Computed values

DFT-HSE06 run on (11-20)-oriented AuBa2Si surface (space group R3m), film thickness 4.4 Å (remark: doubtful: it includes the strain energy of another functional's geometry) finished: surface energy = 0.51 J/m2
DFT-HSE06 run on (10-10)-oriented CuTi6Te2 surface (space group P-62m), film thickness 18.3 Å (remark: doubtful: it includes the strain energy of another functional's geometry) finished: surface energy = 1.53 J/m2